First-principles data

compound; symmetry; case; theory; result
akimotoite (MgSiO3); R-3; (10-11) surface, 3.9 Å film; PBE+D3(BJ); ionization energy 5.2 eV
NiAs-type nickel bismuthide; -; As substituting for Bi, 1 out of 16; DFT-PBEsol; "a 4.065 angstrom; unit cell dimension c 5.184 angstrom; mean distance between the dopant and its 6 nearest neighbours 2.492 angstrom; relative change in volume per atom -1.573 %"
ZrTiN2; P-6m2; (11-20) surface, 7.6 Å film; PET-OMat-S (machine-learned potential); surface energy γ 2.1 J m-2
SnMg2SiO6; #146; neutral native O interstitial, 40-atom supercell, referenced to the pure elements; SevenNet-0 (machine-learned potential); energy of formation 2.2 eV